- elemental silicon-I, (O_i–N_i) defect complex, charge -1, Cs symmetry, local vibrational mode: the 2nd highest of 5: DFT-r2SCAN harmonic vibrational frequency 962 1/cm, vibrational wavenumber in the harmonic approximation using a cell with 64 sites and a single k point 971 1/cm, harmonic LVM frequency with the defect's ¹⁶O replaced by ¹⁸O 957 1/cm, harmonic LVM frequency (defect nitrogen as ¹⁵N instead of ¹⁴N) 937 1/cm